Task: estimate the HSE06 result for cubic SrO₂ (Pa3̄, cubic).
Answer: ΔHf -1.85 eV atom⁻¹
In experiments on SrO2 (I4/mmm), the formation enthalpy is -153.6 kcal/mol (298 K).

Task: estimate the r2SCAN result for monoclinic KBiO₂ (C2/c, monoclinic).
Answer: ΔHf -1.50 eV atom⁻¹

Task: estimate the rev-vdW-DF2 result for trigonal KTi₂Cl₆ (P3̄1m, trigonal).
Answer: ΔHf -1.83 eV atom⁻¹

Q: What does r2SCAN give for ZrAuGa (F-43m)?
A: The ΔHf is -0.65 eV atom⁻¹.